According to dielectric-dependent range-separated hybrid r2SCAN, a vacancy of Hf beside a vacancy of S in free-standing monolayer 1T-HfS2 (remark: one charge is never the lowest in HSE06 (negative U); such values missed their lab check) has an ε(2+/+) − Ev of 1.28 eV, an Ec − ε(2+/+) of 1.77 eV, a (+2/+1) charge transition level relative to the vacuum level of -6.21 eV, an ε(+/0) − Ev of 0.57 eV, an Ec − ε(+/0) of 2.48 eV and a (+1/0) charge transition level relative to the vacuum level of -6.92 eV. At the DD-RSH-CAM level, the Ba_Hf defect in m-hafnium oxide shows an ε(3+/+) − Ev of 1.56 eV, an Ec − ε(3+/+) of 5.22 eV, an ε(−/2−) − Ev of 2.29 eV and an Ec − ε(−/2−) of 4.49 eV. According to hybrid DFT (HSE06), interstitial Ti in 2H-MoS2 in P63/mmc (remark: a lower state may be missing; a less sure level; less sure for a partly filled d or f shell; a charge may not be stable; this method missed its lab check) has an ε(3+/2+) − Ev of 0.06 eV and an Ec − ε(3+/2+) of 1.39 eV. At the DD-r2SCAN level, the Pt_Hf defect in ordered Hf0.5Zr0.5O2 in Pc, #7 (net spin 1 μB at charge -5 and 0 μB at charge -6) (remark: it has rearranged away from the named sites; one charge is never the lowest (negative U); an unsure charge correction) shows an ε(5−/6−) − Ev of 4.61 eV and an Ec − ε(5−/6−) of 1.72 eV. At the hybrid DFT (HSE06) level, the Na_B defect in Al7BN8 in Cm, #8 (an ordered alloy) (remark: the host's gap may be too narrow) shows an ε(+/0) − Ev of 0.54 eV, an Ec − ε(+/0) of 4.52 eV, an ε(0/−) − Ev of 0.84 eV, an Ec − ε(0/−) of 4.21 eV, an ε(−/2−) − Ev of 1.28 eV and an Ec − ε(−/2−) of 3.77 eV. At the hybrid DFT (HSE06) level, a vacancy of Si next to interstitial O in diamond cubic Si in Fd-3m (net spin 0 μB at charge 0 and 1 μB at charge -1) shows an ε(0/−) − Ev of 0.88 eV and an Ec − ε(0/−) of 0.26 eV. According to r2SCAN with HSE06 band edges, the W_i defect in C-type dysprosium oxide (remark: a lower state may be missing; spin-orbit coupling matters here, and is left out; less sure for a partly filled d or f shell; the host's gap may be too narrow) has an ε(+/0) − Ev of 4.25 eV and an Ec − ε(+/0) of 1.21 eV. At the r2SCAN with HSE06 band edges + a polaron self-interaction correction level, Sr on Ti's site in rhombohedral BaTiO3 in R3m (remark: the host's gap is unsure) shows an ε(−/2−) − Ev of 0.66 eV and an Ec − ε(−/2−) of 3.30 eV. According to DD-RSH-CAM, Fe on Ga's site in beta-Ga2O3 in C2/m (on the 4i site with 6 O neighbours at a mean 2.00 Å) (remark: less sure for a partly filled d or f shell; the host's gap may be too wide; this method missed its lab check) has an ε(2+/0) − Ev of 1.33 eV, an Ec − ε(2+/0) of 4.42 eV, an ε(0/−) − Ev of 5.25 eV and an Ec − ε(0/−) of 0.50 eV. Measurements on Ga2O3 (β, C2/m) find a defect level below the conduction band of 0.8 eV (single crystal, for Fe, acceptor, Fe on Ga site, E2 electron trap, approximate) and a defect level below the conduction band of 0.8 eV (for Fe, deep acceptor, mainly on octahedral Ga(II) site). At the r2SCAN with HSE06 band edges + a hydrogenic model with r2SCAN's band mass level, the H_N defect in orthorhombic tantalum(V) nitride (on the 8f site with 3 Ta neighbours at a mean 2.01 Å) shows an ε(2+/+) − Ev of 2.26 eV, an Ec − ε(2+/+) of 0.01 eV, an ε(+/0) − Ev of 2.27 eV and an Ec − ε(+/0) of 0.00 eV. At the DFT (r2SCAN) level, Ru on Al's site in alpha-Al2O3 in R-3c (net spin 1 μB at charge -2 and 2 μB at charge -3, in a metastable form at charge -2) (remark: one charge is never the lowest (negative U); this method missed its lab check) shows an ε(2−/3−) − Ev of 6.39 eV and an Ec − ε(2−/3−) of 0.76 eV. According to r2SCAN+rVV10, gold atom replacing platinum in a free-standing 1T-PtSe2 monolayer (remark: such values missed their lab check) has an ε(+/0) − Ev of 0.38 eV, an Ec − ε(+/0) of 1.19 eV, a (+1/0) charge transition level relative to the vacuum level of -5.57 eV, an ε(0/−) − Ev of 1.26 eV, an Ec − ε(0/−) of 0.31 eV and a (0/-1) charge transition level relative to the vacuum level of -4.69 eV.